{"formula": "ferroelectric LiNbO3", "case": "lithium-site vanadium", "xc": "r2SCAN", "remark": "this charge state isn't settled", "r_min(V–O), charge state q = +1 [angstrom]": 2.03, "distance of the V atom from the lattice site, charge +1 [angstrom]": 0.17, "r_min(V–O), charge state q = -2 [angstrom]": 2.02, "distance of the V atom from the lattice site, charge -2 [angstrom]": 0.36}